Computed values

| formula | system | method | remark | result |
|---|---|---|---|---|
| a-Al$_{2}$O$_{3}$ on a-In$_{3}$GaZn$_{2}$O$_{8}$ | Al atom (bonded to 4 O at 1.74 to 1.85 Å; 2.4 Å from the defect's centre; 5.0 Å into the amorphous Al2O3 from the interface) at an O vacancy with added N (charge 0; spin moment 1 μB; 5.3 Å into the amorphous Al2O3 from the interface) in a stack | HSE06 ΔSCF | atoms' shifts narrowly missed their lab check; one small model of the interface; the mean of any spin-split line; the frozen core made Al's shifts 12% off in test molecules | Al 2p core-level shift (CLS) referenced to the same atom in the defect-free cell 0.08 eV |
| amorphous Al2O3 on β-Ga2O3(-201) | Al atom (bonded to 3 O at 1.75 to 1.77 Å and 1 F at 1.83 Å; bonded to the added F; 0.5 Å into the amorphous Al2O3 from the interface) at an O vacancy with added F (charge +1; 0.9 Å into the amorphous Al2O3 from the interface) in a stack | r2SCAN ΔSCF on HSE06 geometries | atoms' shifts narrowly missed their lab check; one small model of the interface; the glass has partly ordered; the frozen core made Al's shifts 12% off in test molecules | Al 2p core-level shift (CLS) referenced to the same atom in the defect-free cell 1.09 eV |
| a-ZrO$_{2}$ on a-Al$_{2}$O$_{3}$ | Al atom (bonded to 4 O at 1.78 to 1.92 Å; 2.1 Å from the defect's centre; 0.1 Å into the amorphous Al2O3 from the interface) at an O vacancy (charge +2; 0.6 Å into the amorphous ZrO2 from the interface) in a stack | PBEsol ΔSCF on HSE06 geometries | atoms' shifts narrowly missed their lab check; one small model of the interface; includes a wider rearrangement of the stack; the frozen core made Al's shifts 12% off in test molecules | Al 2p XPS peak shift toward higher binding energy from the average position inside the amorphous Al$_{2}$O$_{3}$ before the defect is introduced 1.24 eV; aluminum 2p chemical shift excluding final-state screening, referred to the average photoemission line inside the amorphous Al$_{2}$O$_{3}$ film without the defect 1.52 eV; Al 2p binding energy shift arising from final-state effects, relative to the average line inside the amorphous Al$_{2}$O$_{3}$ in the absence of the defect -0.28 eV |
| AlN | defect pair of a gallium-for-aluminum substitution and a vacant nitrogen site, charge +1, atom: Al with 3 N at 1.86 to 1.87 Å, 2.0 Å from the defect | PBEsol ΔSCF on r2SCAN geometries | such values missed their lab check, which had only other elements | Al 2p BE shift vs. pristine crystal 0.79 eV |